Simulation summary

Within r²SCAN, BaGe2P2 (space group P42mc) is found to have a density of 4.57 g/cm³, an energy above competing phases of -21 meV/atom and a cohesive energy of 3.94 eV/atom. Experimentally, it has a density of 4.6 g/cm³ (single crystal, measured density).
Within r2SCAN+rVV10, Ag2CdSnTe2Se2 (space group Fmm2) is found to have a density of 5.89 g/cm³, an energy above competing phases of 49 meV/atom, a cohesive energy of 2.98 eV/atom and a states at Fermi level of 0.00 per eV per atom.
Al7W8TcO32 (space group Cm) was studied in r2SCANh, where its density equals 7.88 g/cm³ and its energy above competing phases equals 14 meV/atom.
Within LDA, Y3Si2 (space group P4/mbm) is found to have a density of 4.80 g/cm³, an energy above competing phases of 13 meV/atom and a states at Fermi level of 0.93 per eV per atom.